Calculated properties

Q: What does DD-PBE0 on HSE06 geometries give for interstitial C next to interstitial H in diamond cubic Si (Fd-3m) (charge 0, spin 1/2, about C1 symmetry, nucleus: Si with 1 C at 1.84 Å and 2 Si at 2.28 Å, with the most spin)?
A: The integrated spin magnetization in the atom's Voronoi volume is 0.381 electrons.

Task: estimate the DD-PBE0 on HSE06 geometries result for P_Si-V_C in 4H-silicon carbide (P63mc, hexagonal) (4H polytype, charge +2, spin 1/2, on the quasi-cubic site of C and the quasi-cubic site of Si, about C3v symmetry, nucleus: Si with 4 C at 1.87 to 1.88 Å, 5.16 Å from the atom with the most spin).
Answer: integrated spin magnetization in the atom's Voronoi volume 0.005 electrons